When F diffusion into the stepped Ir(211) surface (5.5 fluorine adatoms per square nanometer (4 per cell), all left on the surface but the most weakly bound, which moves from its best surface site to its best buried site no deeper than 2.15 Å) is calculated with rev-vdW-DF2 + harmonic transition-state theory (remark: not checked against measurements; the saddle leads to a state with a displaced host atom), the log10 of the rate constant in s⁻¹ (200 °C) is -39.9, the log10 of the rate constant in s⁻¹ (300 °C) is -30.8 and the log10 of the rate constant in s⁻¹ (400 °C) is -24.4.
When BAs in F-43m (in uniaxial strain normal to (111), lateral lattice held) is calculated with RPBE (remark: not checked against measurements), the ideal strength in uniaxial strain (first peak of the true stress) is 24.6 GPa and the engineering tensile strain at the peak stress is 14.2 %.
When the Al(CH₃)₂Cl* → Al(CH₃)Cl* + CH₃* step on a mixed Al/Sc-terminated Al₃Sc(111) slab carrying 5.2 co-adsorbed I per nm² (slab area 1.16 × 10⁻¹⁴ cm² per cell) is calculated with harmonic transition-state theory on optB88-vdW//rev-vdW-DF2 (remark: the same calculation in rev-vdW-DF2 missed its lab check on clean surfaces' barriers; the layer rearranges into a higher form than its reference, and a lower one may exist; any barrier to entering the layer is left out; may be too fast, as any rise to the separated fragments isn't counted), the log10 of the reaction probability per collision from the gas (300 °C, if the layer doesn't block it) is -5.1.
We ran r²SCAN with semicore states on a Zn atom (bonded to 3 O at 1.88 to 1.98 Å) in amorphous phase of In-Ga-Zn-O with 4:1:1 cation stoichiometry (undefected host, quenched structure no. 7) (remark: such values missed their lab check; a learned potential made the glass) and found that its quadrupole coupling C_Q of ⁶⁷Zn is 48.4 MHz.
When an α-In₂Se₃-type monolayer of AlGaSSe₂ with Se-Al-S-Ga-Se stacking from the bottom (the polar form is the one with its fourfold metal below, lowest form kept from a search in a 2×1 cell, on the polar form's lattice, space group P3m1) is calculated with r²SCAN+rVV10 (remark: not checked against measurements; the polar form has no barrier to reversal; only roughly relaxed, and may have returned to the polar or another known form), the energy relative to the polar form is -291.00 meV per 5-atom cell, the magnitude of the electrostatic potential step across it is 1.95 V and the thickness between its outer atomic planes is 6.02 Å.
When SiH₃N(CH₃)₂* → N(CH₃)₂* + SiH₃* on silicon-terminated tetragonal MoSi₂(112) with 8.1 preadsorbed Cl/nm² (slab area 1.24 × 10⁻¹⁴ cm² per cell) is calculated with rev-vdW-DF2 (remark: this method missed its lab check on clean surfaces' barriers; the surface itself rearranges; the layer has a lower arrangement that the search missed; the layer rearranges into a higher form than its reference, and a lower one may exist; may include a further rebuilding of the surface), the activation barrier from the adsorbed reactant is 3.14 eV.
We ran ωB97X-D3(BJ) on the transition state of the gas-phase protolysis Pt(MeCp)(CH3)Cl2 + HCl → Pt(MeCp)Cl3 + CH4 (singlet pathway, elementary step 2 of 2) and found that its magnitude of the imaginary frequency is 97 cm-1, its Pt-H distance (additional bond between the two reactants) is 2.08 Å, its Pt-H Mayer bond order (additional bond between the two reactants) is 0.16 and its total Hirshfeld charge on the first reactant's atoms is 0.59 e.
We ran r²SCAN+rVV10 on a surface F atom (bonded to Si of the adsorbate; 0.1 Å above the adsorbate-free surface's top heavy atom) beside reacted SiH2Cl2 (split into ClFH2Si (with F from the slab, with no bond to the surface) and Cl (on Zn)) on fluorinated wurtzite ZnO(10-10), with 11.9 F per nm² (coverage 0.75 per nm²) (remark: the surface is metastable, as it has a lower form; other products may be lower) and found that its bond length F-Si (to the adsorbate) is 1.62 Å.
We ran GGA-PBEsol on the band of the scissor of CH2 bonded to C and Ru (mixed with the C-C stretch of CH2 bonded to C and Ru; 2 modes per cell) at the reacting site after the step Ru(dmbd)(CO)3 → Ru(dmbd)(CO)2* + CO* (dmbd = 2,3-dimethylbutadiene) on bare W(110) (1.1 nm² cell) (remark: such values missed their lab check in r2SCAN+rVV10; the product may have lower forms) and found that its harmonic wavenumber (intensity-weighted mean) is 1449 cm-1.
We ran rev-vdW-DF2 on subsurface interstitial B under the ferromagnetic Ni(111) surface (2.1 B atoms/nm², most stable site up to 2.15 Å deep) and found that its height of B above the clean surface's top atoms is -0.80 Å, its distance from B to the nearest Ni is 1.88 Å, its Bader charge of B is 0.06 e and its change in the slab's magnetic moment is -2.3 μB.
We ran HSE on Ir at an interstitial site (Irᵢ) in corundum (Al₂O₃) (global-minimum configuration found for each charge state) (remark: the supercell may bias an open shell's anisotropy; not checked against measurements) and found that its lowest principal value of the elastic dipole (positive if it expands the crystal) (charge +2, Fermi level at the valence band top) is 19.4 eV, its middle principal value of the elastic dipole (positive if it expands the crystal) (charge +2, Fermi level at the valence band top) is 22.8 eV and its highest principal value of the elastic dipole (positive if it expands the crystal) (charge +2, Fermi level at the valence band top) is 47.7 eV.
When Si/Ti co-substituted Pca2₁ HfO₂ (Si on 3.12% of cation sites, Ti on 3.12% of cation sites) (zero stress, single Hf₃₀SiTiO₆₄ SQS, homogeneous polarization switching via the tetragonal phase) is calculated with r²SCAN (remark: not checked against measurements; the tetragonal structure is distorted), the switching barrier is 45.7 meV per formula unit, the energy of the reversed state relative to the start, with the dopants left in place is 7.2 meV per formula unit and the spontaneous polarization (half the charge switched along c) is 46.8 μC/cm².
We ran RPBE//rev-vdW-DF2 on SiH₂Cl₂* dissociation into SiHCl₂* and H* on Si-terminated NbSi₂(101̄2) with 6.5 preadsorbed Br atoms per nm² (slab area 1.53 × 10⁻¹⁴ cm² per cell) (remark: the surface itself rearranges; the layer rearranges into a higher form than its reference, and a lower one may exist; it binds differently on the clean surface) and found that its energy of the transition state less that on the clean surface, both relative to the gas is 2.17 eV.
When the third intermediate in the aqueous cleavage of the Ge-O bond of Ge(OH)3-OSiH3 (a cluster model of SiGe's oxide) by water (4 further explicit waters, in pure water, associative path; at this point: adduct) is calculated with B3LYP-D4/C-PCM, the Ge-O distance (bond to the leaving group) is 2.106 Å.
We ran HSE on Cu on Ti's site in tetragonal SrTiO3 in I4/mcm (net spin 1 μB at charge 0 and 2 μB at charge -1, in a metastable form at charge 0) (remark: may be a broken-symmetry spin state; depends on the cell's size; may include a distortion of the host itself; such values missed their lab check) and found that its relaxation energy (charge 0, from the geometry of charge -1) is 0.55 eV, its Huang Rhys factor (charge 0, from the geometry of charge -1) is 12, its effective phonon energy (charge 0, along the 0/-1 configuration coordinate) is 27 meV and its effective phonon energy (charge -1, along the 0/-1 configuration coordinate) is 32 meV.
We ran RPBE//r²SCAN+rVV10 on the etch reaction SnF4(s) + 4 H2O(g) → Sn(OH)4(g) + 4 HF(g) of bulk SnF4 in I4/mmm (remark: only r2SCAN+rVV10 has a lab check's verdict) and found that its overall reaction energy per atom removed is 1.47 eV.
When vacancy-compensated Sc-doped Zn₀.₆₇Mg₀.₃₃O in the layered hexagonal phase, kept flat, with 8.33% Sc and 4.17% vacancies per cation site (no applied stress, one SQS realization with cell contents Zn₂₆Mg₁₆Sc₄O₄₈) is calculated with r²SCAN+rVV10, the mean Bader charge of Zn is 1.30 e, the mean Bader charge of Mg is 1.74 e, the mean Bader charge of Sc is 2.04 e and the mean Bader charge of O is -1.46 e.
We ran PBEsol + Landauer transport on the (111)-oriented rocksalt-TaN/fcc-Rh heterointerface with N termination on the TaN side (stack order bottom → top, 3:4 coincidence-lattice match, strained by at most 0.1%, twist angle 30° between consecutive crystals' close-packed rows) (remark: the same calculation in r2SCAN missed its lab check on sharp joins of pure metals; an idealized interface; a layer is distorted or partly rebuilt) and found that its specific resistance is 9.73 fΩ m², its mean electron reflection probability (incident from the lower TaN) is 94.2 %, its mean electron reflection probability (incident from the upper Rh) is 95.6 % and its Landauer conductance per area is 0.09754 ×10¹⁵ S/m².
We ran HSE on Co substituting for Ti (CoTi) in rutile (TiO₂) and found that its distance from the Co atom to its nearest neighbour, O (charge +1) is 1.93 Å, its displacement of the Co atom from the lattice site (charge +1) is 0.00 Å, its distance from the Co atom to its nearest neighbour, O (charge 0) is 1.89 Å, its displacement of the Co atom from the lattice site (charge 0) is 0.00 Å, its distance from the Co atom to its nearest neighbour, O (charge -2) is 2.05 Å and its displacement of the Co atom from the lattice site (charge -2) is 0.00 Å.
We ran HSE06-D3(BJ)//r²SCAN+rVV10 with a ωB97M-V cluster correction on the etch step (*Ge)GeH(OH)2 + HF(g) → *GeH + GeHF(OH)2(g) (HF breaking the last Ge-Ge back bond) on hydrogen-terminated germanium (111) with one Ge-H bond per top-layer atom (simulation box with 1.25 nm² in-plane area) (remark: not checked against measurements) and found that its adsorption energy before reaction (negative if bound) is -0.46 eV, its reaction energy (from the separated reactants to the separated products) is -0.04 eV, its reaction energy (from the separated reactants to the adsorbed products, before desorption) is -0.30 eV and its desorption energy of the gaseous product is 0.26 eV.
We ran r²SCAN on the (100) surface of BaSnO3 in Pm-3m (cubic perovskite structure, 16.5 Å slab, relaxed in the 1×1 cell, cut between atomic planes 2.07 Å apart, with Ba and O outermost on one side and Sn and O on the other, on the side cut with Ba and O outermost, for the Sn atom 2.04 Å below the outermost atom) (remark: may depend on the slab's thickness) and found that its outward displacement from the bulk site is 0.01 Å, its lateral displacement from the bulk site is 0.00 Å, its Bader charge is 2.53 e and its shortest Sn-O distance is 2.037 Å.
We ran HSE06-D3//r²SCAN+rVV10 on NO on clean GaN(101̄0) (adsorbed as the whole molecule, 1.01 per square nanometre) (remark: not checked against measurements) and found that its adsorption energy (negative if bound) is -1.00 eV.
When the reaction Sc(Me-amd)Cp2(g) + 1/3 Si3H8(g) → ScSi(s) + 2 CpH(g) + C2H4(g) + 2 HCN(g) + 11/6 H2(g) (Me-amd: N,N'-dimethylacetamidinate) is calculated with ωB97M(2) with measured sublimation enthalpies and rev-vdW-DF2's formation energy of the solid (remark: the same calculation in ωB97M-V missed its lab check), the reaction enthalpy at 298 K is 5.60 eV.
We ran rev-vdW-DF2 on the band of the umbrella of CH3 bonded to N (2 modes per cell) at the reacting site before the step NMe2* → NMe* + CH3* (earlier: NMe2 is adsorbed alone) on bare Mo(110) (1.1 nm² cell) (remark: such values missed their lab check in r2SCAN+rVV10) and found that its harmonic wavenumber (intensity-weighted mean) is 1404 cm-1.
When surface decomposition of AlCl₂F* to AlClF* + Cl* on the Al termination of NiAl(100) is calculated with rev-vdW-DF2 (remark: this method puts whole depositions too far uphill), the reaction energy (each species adsorbed separately) is -0.02 eV.
When the reaction H2* → 2 H* on Ni-terminated δ-Ni2Si(100) (axes b < a < c) precovered with 13.4 Si per nm² (1.05 nm² cell) is calculated with harmonic transition-state theory on r²SCAN+rVV10//rev-vdW-DF2 (remark: the same calculation in rev-vdW-DF2 missed its lab check on clean surfaces' barriers; the surface itself rearranges), the log10 of the backward rate constant in s⁻¹ (300 °C, per site at unit coverages) is -7.9.
We ran r²SCAN on a Zn atom (bonded to 4 O; 3.92 Å from the defect) at interstitial H (charge -1; as H on metal; nearest metals Zn at 1.6 Å, Zn at 1.7 Å, In at 2.9 Å, In at 2.9 Å and Zn at 3.0 Å) in amorphous phase of In-Ga-Zn-O with 1:1:4 cation stoichiometry (remark: not checked against measurements; a learned potential made the glass; usually not the lowest form at this charge; without the cell's charged background, about 0.2 eV higher per unit of positive charge; with the core hole its sign may differ) and found that its initial-state Zn 1s binding-energy shift (relative to its element's mean in the defect-free film) is 0.01 eV and its initial-state Zn 1s binding-energy shift (relative to the same atom without the defect) is 0.07 eV.
We ran ωB97M-V//ωB97X-D3(BJ) on gaseous WOCl4(thf) (name: tetrachlorooxo(tetrahydrofuran)tungsten) and found that its W 5d share of the extra electron's orbital in the relaxed anion is 68 %, its Cl 3p share of the extra electron's orbital in the relaxed anion is 29 % and its root-mean-square radius of the extra electron's orbital in the relaxed anion is 1.7 Å.
We ran transition-state theory on r²SCAN+rVV10 with PBEsol's prefactor on a single Bi adatom at a close-packed step on the Nb(110) surface (remark: this method missed its lab check on barriers; the program warned about an electronic state; the slab's magnetism may be an artefact; the prefactor is assumed, and may be tenfold off) and found that its rate per path of descending the step by exchange (25 °C) is 2.4 s⁻¹, its rate per path of descending the step by exchange (100 °C) is 540 s⁻¹, its rate per path of descending the step by exchange (250 °C) is 250000 s⁻¹ and its rate per path of descending the step by exchange (400 °C) is 7.7e+06 s⁻¹.
We ran HSE06 on r²SCAN geometries on an O atom (neighbours Zn at 1.95 Å (which has 4 O), Zn at 1.97 Å (4 O), In at 2.14 Å (5 O), In at 2.28 Å (4 O); 3.15 Å from the defect) at an O vacancy (charge 0; the missing O was bonded to 3 In and 1 Zn; nearest metals In at 2.0 Å, Zn at 2.4 Å, In at 2.5 Å, In at 2.5 Å and In at 3.0 Å) in amorphous phase of In-Ga-Zn-O with 1:3:6 cation stoichiometry (remark: such values missed their lab check; a learned potential made the glass; it may ionize in a larger cell) and found that its quadrupole coupling C_Q of ¹⁷O is 2.26 MHz and its field-gradient asymmetry η is 0.29.
When R3m InGaZnO₄ with 11.1% of the Zn atoms replaced by Ce (1.4×10²¹ cm⁻³) (crystal with separate Ga and Zn layers, neutral dopants in a periodic supercell, undoped r2SCAN lattice parameters, without SOC) is calculated with HSE06 on r²SCAN geometries (remark: this method missed its lab check), the calculated change in the band gap (undoped host with as many electrons in jellium) is -0.130 eV, the rise of the absorption edge (undoped host with as many electrons in jellium) is 1.257 eV, the optical effective mass (undoped host with as many electrons in jellium) is 0.443 m_e and the unscreened plasma energy (undoped host with as many electrons in jellium) is 2.06 eV.
When the reaction Si-O + CH3OH → Si-OCH3 + H-O of one molecule with one Si-O bond in non-crystalline Zn₂SiO₄ (for a representative 1.62 Å bond between the Si under attack (bound to 4 O) and the leaving-group O (bound to 1 Si and 2 Zn, at 120° and 141° to the bond)) is calculated with PBE0-D3(BJ) on r²SCAN+rVV10 geometries (remark: a learned potential made the glass), the calculated gap of the cell at Γ (before the molecule comes) is 4.85 eV, the calculated gap of the cell at Γ (with the molecule beside it, before it reacts) is 4.79 eV and the calculated gap of the cell at Γ (in the product) is 5.04 eV.